First-principles data

| Formula | Space group | Case | Method | Lowest optical phonon at the zone centre (negative if imaginary) [cm⁻¹] | Mean electronic relative permittivity | Long-wavelength refractive index (mean over directions) |
|---|---|---|---|---|---|---|
| K3GeSe3 | C2/m | -2.4% biaxial strain in the (010) plane | r²SCAN | 51.23 | 4.090 | 2.022 |